DFT results

MnPd$_4$Pt (No. 12) was studied in PBEsol+SOC (remark: not the ground state; doubtful: it includes the strain energy of another functional's geometry), where its excess enthalpy over a mechanical mixture of C2/m MnPt$_5$ and C2/m MnPd$_5$ equals -20.24 meV per atom.